First-principles data

compound; space group; system; theory; result; experiment
TiMnF6; No. 225; -; SOGGA; E_f -2.98 eV/atom; -
ZnAuAs; No. 186; -; PET-OMat-S (machine-learned potential); "arithmetic mean of the Voigt and Reuss shear moduli 10.86 GPa; polycrystalline Young's modulus (Hill) 30.91 GPa; elastic stiffness coefficient c11 112.8 GPa; elastic stiffness coefficient c12 104.7 GPa; elastic stiffness coefficient c13 40.12 GPa; elastic stiffness coefficient c33 66.68 GPa"; -
NbPdSi; Pnma; -1.2% biaxial strain in the (010) plane; DFT-HSE06; cell volume per atom 14.8 Å³/atom; -
AgInTe2; I-42d; at 2 GPa; DFT-HSE06; calculated minimum direct band gap 1.091 eV; AgInTe2 (I-42d) at ambient pressure: smallest direct gap = 1.12 eV (300 K, absorption)
Au4NbMg3; No. 123; -; DFT-r2SCAN; E_f -0.46 eV/atom; -
Pt3V2; No. 71; +3% biaxial strain in the (100) plane, other dimensions held; AM05; D(E) averaged from about 0.2 eV below to about 0.2 eV above EF 0.878 states/eV per atom; -
Ta3NbO6; P-1; +1.2% uniaxial strain along [100]; DFT-PBEsol; "orientationally averaged effective hole mass (harmonic average) 2.620 m_0; total energy per atom referenced to zero strain 1.357 meV/atom; σ_uniaxial (tensile > 0) 2.889 GPa"; -
LiCuPdLa; No. 160; -; HISS+SOC; calculated band-gap energy 0.00 eV; -